{"compound": "orthorhombic CaPdIn₂", "space_group": "Cmcm, orthorhombic", "system": "Se at infinite dilution", "method": "r²SCAN", "remark": "it replaces In; with a chemical potential of -0.55 eV for the replaced atom", "dissolution energy from the elemental solute [eV]": -0.94}